Simulation summary

Q: What does r2SCAN+rVV10 give for a slab model of the tetragonal HfO2 (100) surface (P42/nmc, free-standing, 8 cation layers) ((a, b, c) = (3.6, 3.6, 5.2) Å for indexing, 2:1 F-for-O exchange on both faces, 2 O replaced per face per 37 Å² cell) (remark: not checked against measurements; it may have no barrier to the lower form; rough, as the bare film leaves this phase; only metastable)?
A: The oxygen-to-fluorine substitution energy of the bare film per O replaced by 2 F (reactant HF, byproduct H2O, negative if favorable) is -2.183 eV.

Task: estimate the r2SCAN on r2SCAN+rVV10 geometries result for a free-standing (111) film of 5 cation layers cut from polar orthorhombic (Pca21) ZrO2 (polar axis c, with 6 H2O taken up on each face per 46 Å² cell) (remark: the same calculation in r2SCAN+rVV10 missed its lab check; includes the effect of the field from its faces' net charge).
Answer: ΔE per adsorbed H2O with respect to the clean film (negative when adsorption is favored) -0.954 eV

Q: What does LDA on r2SCAN+rVV10 geometries give for a freestanding Hf0.5Zr0.5O2 membrane with (011) faces and 8 cation layers, derived from the polar oIII polymorph (Pca2_1) (4 H2O adsorbed per side and 1 H⁺ moved to the negative side from the positive side for every 37 Å², alternately stacked Hf and Zr planes, polar direction parallel to c) (remark: not checked against measurements; rough, as the bare film leaves this phase)?
A: The H2O uptake energy per cell with respect to the clean slab (negative values favor uptake) is -11.801 eV.